First-principles data

compound & space group & system & functional & result & experimental value \\
\hline
orthorhombic yttria & Pbca & at the lattice parameters of In$_{2}$O$_{3}$ & r2SCAN & lowest optical phonon at the zone centre (negative if imaginary) 53.04 cm⁻¹; mean electronic relative permittivity 4.058; long-wavelength refractive index (mean over directions) 2.014 & unstrained Y2O3 (Ia-3): electronic permittivity = 3.72 (square of refractive index), refractive index = 1.86 (at 4000 nm) \\
trigonal AuNi$_{8}$CuSn$_{2}$ & P3m1 & - & PET-OMat-S (machine-learned potential) & lowest optical phonon at the zone centre (negative if imaginary) 41.82 cm⁻¹ & - \\
rhombohedral LaZnPO & R$\bar{3}$m & - & MACE-MPA-0 (machine-learned potential) & lowest optical phonon at the zone centre (negative if imaginary) 71.41 cm⁻¹ & - \\
trigonal Li$_{2}$Ta$_{2}$SeS$_{3}$ & P3m1 & - & PBEsol & lowest optical phonon at the zone centre (negative if imaginary) 45.67 cm⁻¹; mean electronic relative permittivity 11.79; long-wavelength refractive index (mean over directions) 3.434 & - \\